Q: What does PBEsol give for Fe3Ag intermetallic [Pm-3m, cubic]?
A: The net spin moment is 1.88 μ_B/atom.

Q: What does CHGNet 0.3.0 (machine-learned potential) give for ordered Ga1.5Al0.5O3 [Cm, monoclinic] (+2.4% [100] uniaxial strain)?
A: The mean atomic volume is 10.6 A^3/atom.

Task: estimate the PBEsol result for cesium dichloroiodide [R-3m, rhombohedral] (+1.5% shear, axes [0001] and [1-100]).
Answer: calculated Eg (direct) 2.498 eV

When SiC (6H, P63mc) is measured, the density is 3.22 g/cm³ (ceramic, hot pressed, 92% 6H with minor other polytypes, minimal porosity).
Q: What does PBE give for silicon carbide [Imm2, orthorhombic]?
A: The cell parameter a is 3.114 Å, the b-axis length is 15.34 Å, the lattice parameter c is 4.624 Å, the theoretical density is 3.015 g/cm^3, the mean NN distance is 1.782 Å and the minimum distance from Si to any other atom is 1.897 Å.

Task: estimate the vdW-DF-C09 result for BaMnAsCl [Cm, monoclinic] ((001) in-plane biaxial strain of +2.4%).
Answer: net spin moment 0.00 μ_B/atom

In experiments on Mn (P4132), a = 6.29 Å (β). In experiments on Mn (α, body-centered cubic, I-43m), the density is 7.44 g/cm³.
Q: What does PBEsol give for manganese [P4132, cubic]?
A: The cell parameter a is 5.961 Å, the theoretical density is 8.615 g/cm^3 and the mean NN distance is 2.335 Å.

Q: What does rSCAN give for lithium gallium germanide (LiGaGe) [P63mc, hexagonal] (under biaxial strain of +2% in the (0001) plane, other dimensions fixed)?
A: The electronic density of states near the Fermi level (within about 0.2 eV) is 0.042 states/eV per atom, the strain energy is 7.052 meV atom⁻¹ and the ⟨σ∥⟩ (tension positive) is 3.127 GPa.

Task: estimate the PET-OMat-S (machine-learned potential) result for Cd6SSe4Te [P3m1, trigonal].
Answer: C44 13.07 GPa, Poisson's ratio (Hill) 0.342, aggregate compressional wave velocity VP 3.483 km s⁻¹, transverse sound velocity vt of the polycrystalline aggregate 1.705 km s⁻¹ and Debye temperature from elastic wave velocities 183.0 K

Q: What does MS2 give for an atomically thin sheet of ordered PbSe0.5Te0.5?
A: The IP is 4.42 eV.

Task: estimate the PBE result for TbSmFe2B8 [I4/mmm] (remark: 4f levels left out).
Answer: calculated lowest unoccupied minus highest occupied band energy on the Brillouin-zone sampling grid (can exceed the band gap, 0 if smaller than 0.1 eV) 0.00 eV

Task: estimate the PBEsol result for Ge2SiN4 [P21/m, monoclinic] ((001) in-plane biaxial strain of +2.4%).
Answer: calculated Eg (direct) 2.907 eV

Task: estimate the r2SCAN result for Ti2Si3C5 [R3m, rhombohedral] (uniaxial strain ∥ [1-100]: +1.6%, transverse dimensions constant).
Answer: calculated Eg (direct) 1.306 eV